Q: What does optB86b-vdW give for GaB2N2Sb in Cm?
A: The density of electronic states g(E) within roughly 0.2 eV on either side of the Fermi level is 0.284 states/eV per atom.